- GaAs, diffusion of interstitial Ge, path: the lowest for long-range travel, charge +2: PBEsol (remark: the same calculation in r2SCAN missed its lab check) lowest principal value of the saddle's elastic dipole less the ground state's orientation average (positive if it expands the crystal) -0.8 eV, middle principal value of the saddle's elastic dipole less the ground state's orientation average (positive if it expands the crystal) 1.4 eV, highest principal value of the saddle's elastic dipole less the ground state's orientation average (positive if it expands the crystal) 8.9 eV